Computed values

| Crystal | Case | Functional | Remark | Energy relative to the bulk rutile (P42/mnm) phase and free HCl at 0 K [meV per cation] | Energy of the crystal that it was cut from relative to the bulk rutile (P42/mnm) phase [meV per cation] |
|---|---|---|---|---|---|
| a free-standing (001) film of 6 cation layers cut from brookite (Pbca) TiO2 | indexed on a 9.2 × 5.4 × 5.1 Å cell, with 2 HCl taken up on each face per 50 Å² cell | LDA on r2SCAN+rVV10 geometries | not checked against measurements; these methods wrongly put other TiO2 phases below rutile | 62.8 | -31.7 |